nitrogen-on-oxygen substitutional defect in InGaZnO4 (amorphous), at an O site originally bonded to Ga at 1.83 Å, Ga at 1.85 Å, Zn at 1.96 Å, Fermi level at the conduction band minimum, against ½N2 and ½O2 / DFT (r2SCAN) (remark: a learned potential made the glass; not checked against measurements, and a related check on crystals missed; a single hole may be bound too weakly; one site in one model) / E_f (q = 0) 4.44 eV
MgO (Fm-3m, No. 225), chlorine replacing oxygen (Cl(O)), charge +1, no free-carrier scattering, 1e20 defects/cm³ / r²SCAN + T-matrix and Boltzmann transport (remark: this method missed its lab check on dopants that give free carriers) / average defect scattering rate of 2 THz phonons from mass contrast alone 0.057 ns⁻¹ / average defect scattering rate of 3 THz phonons from mass contrast alone 0.31 ns⁻¹ / average defect scattering rate of 4 THz phonons from mass contrast alone 1.1 ns⁻¹ / average defect scattering rate of 6 THz phonons from mass contrast alone 7.6 ns⁻¹ / average defect scattering rate of 8 THz phonons from mass contrast alone 20 ns⁻¹ / average defect scattering rate of 12 THz phonons from mass contrast alone 19 ns⁻¹
Cu2O(100) with 5.6 bridging OH per nm² (a model of copper's native oxide), reaction Ru(dmpd)2 → C14H21Ru* + H* (by C-H scission; Ru(dmpd)2 = bis(2,4-dimethylpentadienyl)ruthenium), 1.43 nm² cell, gas at 10 Pa / transition-state theory on optB88-vdW//r²SCAN+rVV10 (remark: r2SCAN+rVV10 missed its lab check on sticking probabilities; with estimated vibrations) / common logarithm of the forward reaction rate coefficient (per second, from the adsorbed state) at 250 °C -0.6
gas-phase dissociative electron attachment e⁻ + EtCpH → EtCp + H⁻, parent molecule: 1-ethylcyclopentadiene / PBE0-D3(BJ)//ωB97X-D3(BJ) (remark: not checked against measurements) / E_th (thermochemical, 0 K) 2.69 eV
MoF6 on low-cristobalite SiO2(101) with OSiMe3 and OH densities of 2.4 and 2.4 per nm², respectively, coverage 0.61 per nm², intact / HSE06-D3//r²SCAN+rVV10 (remark: not checked against measurements; one of several forms of this termination) / electronic adsorption energy ΔE_ads, exothermic negative -0.37 eV
H-substituted SnO2 (P42/mnm, 1.56% of the O sublattice, dopant concentration 8.6×10²⁰ cm⁻³), periodic array of neutral dopants, at the undoped r2SCAN lattice, no spin-orbit coupling / HSE06 on r²SCAN geometries (remark: this method missed its lab check) / band-filling shift of the absorption edge for as many electrons in the rigid bands of the dopant-free host 1.295 eV / optical effective mass of the undoped host in the rigid-band approximation at the same electron concentration 0.361 m_0 / unscreened intraband plasma energy ħω_p of the dopant-free host with the Fermi level rigidly shifted to the same electron density 1.81 eV
diamond cubic Si (Fd-3m, No. 227), substitutional magnesium (Mg(Si)), net spin 1 μB at charge -1 and 0 μB at charge -2 / hybrid DFT (HSE06) (remark: from an extrapolated curve; such barriers missed their lab check, and real ones can be far lower) / classical hole-capture energy barrier from the crossing of the configuration-coordinate curves, initial charge -2 0.99 eV
gaseous Mg(thd)2, name: bis(2,2,6,6-tetramethyl-3,5-heptanedionato)magnesium / ωB97X-D3(BJ) / central atom–ligand distance d(Mg–O) 1.942 angstrom / θ_min(O–Mg–O) 92 degrees / maximum bond angle θ(O-Mg-O) 119 degrees
β-Si3N4(0001) with 6.0 OH and 6.0 NH per nm², carrying the product of O-H* + Ru(EtCp)2 → O-Ru(EtCp)* + EtCpH, reaction Ru(EtCp)* + H2 → RuH(EtCp)* + H* (with that H on an atom that held the fragment), 1.50 nm² cell, gas at 10 Pa / transition-state theory on r²SCAN+rVV10 (remark: not checked against measurements; includes a rearrangement of the surface; the product can fall back, so it assumes a further step that takes 1 s; the slab has a lower form) / log10 of the net rate per site in s⁻¹ at 150 °C, for this reaction in the absence of competing ones -11.6 / log10 of the net rate per site in s⁻¹ at 250 °C, for this reaction in the absence of competing ones -11.5 / log10 of the net rate per site in s⁻¹ at 350 °C, for this reaction in the absence of competing ones -11.4 / log10 of the net rate per site in s⁻¹ at 450 °C, for this reaction in the absence of competing ones -11.4
1L PtSe2 on 1L ZrS2 with parallel alignment and AbC-AbC stacking order, sites lettered from the bottom, anions in capitals, strained to a common lattice / r²SCAN+rVV10 (remark: not checked against measurements) / valence-band maximum (VBM) energy referenced to the upper vacuum level, at a fraction 0.17 of the path from Γ to K -5.938 eV / contribution of layer 1 from the bottom to the valence band maximum 9 % / contribution of layer 2 from the bottom to the valence band maximum 91 % / conduction band edge at M with respect to the vacuum level above the slab -5.283 eV / CBM weight on layer 1 from the bottom 99 % / CBM weight on layer 2 from the bottom 1 %
surface reaction MoH(ads) + H(ads) → Mo(ads) + H2(ads) on Mo(111) / harmonic transition-state theory on r²SCAN+rVV10//rev-vdW-DF2 (remark: the same calculation in rev-vdW-DF2 missed its lab check on barriers; a lower minimum lies just before the saddle; only an estimate, as no saddle converged) / log10 of the site-normalized forward rate constant in s⁻¹ at unit coverages, 200 °C 1.1 / log10 of the site-normalized forward rate constant in s⁻¹ at unit coverages, 300 °C 3.4 / log10 of the site-normalized forward rate constant in s⁻¹ at unit coverages, 400 °C 5.0
AlN (P6_3mc, No. 186), ordered alloy with Y on 1 of 8 Al sites, wurtzite structure, neutral Al7YN8 cell of symmetry P3m1, in shear on (10-10) along [-12-10], other stresses relaxed / DFT (r2SCAN) / length of the most stretched Al–N bond at 17.5% shear strain 2.046 angstrom / length of the most stretched Al–N bond at 21% shear strain 2.077 angstrom / length of the most stretched Al–N bond at 24.5% shear strain 2.112 angstrom / length of the most stretched Al–N bond at 28% shear strain 2.136 angstrom
nitrogen-substituted HfO2 in the antipolar orthorhombic Pbca structure (9.38% of anion sites substituted, compensating vacancies on 4.69% of oxygen sites), stress-free, Hf32O55N6 cell / DFT (r2SCAN) (remark: not checked against measurements) / shortest pseudocubic lattice parameter 5.044 angstrom / median of the three pseudocubic lattice parameters 5.087 angstrom / maximum pseudocubic lattice parameter 5.169 angstrom
monoclinic ZrO2 (P21/c), Ti on Zr's site, charge -2, spin 1, about C1 symmetry, nucleus: O with 2 Zr at 1.98 to 2.08 Å and 1 Ti at 2.15 Å, 2.15 Å from the atom with the most spin / DD-PBE0 on HSE06 geometries / isotropic ¹⁷O HFCC 1.32 MHz / anisotropic ¹⁷O hyperfine coupling constant b (A∥ = a + 2b) -0.48 MHz / C_Q(¹⁷O) 0.34 MHz / local spin population from Voronoi analysis 0.019 electrons
clean TiO2 anatase (101), ordered monolayer of the sulfonic acid C12H26O3S (R-SO3H → RSO3* + H*, R = dodecyl, H* on a surface anion), 5.17 molecules per nm², 2 per cell / BEEF-vdW on rev-vdW-DF2 geometries (remark: not checked against measurements) / per-molecule reaction energy ΔE_r (from the uncoated surface and gaseous reactant, ΔE_r < 0 favorable) -1.67 eV
reaction Si(CH3)2(OCH(CH2N(CH3)2)(CH3))* → dmap* + Si(CH3)2* on Cu(111), dmap: 1-dimethylamino-2-propoxide / RPBE//rev-vdW-DF2 (remark: not checked against measurements) / energy change of the surface reaction, each species adsorbed on its own 0.72 eV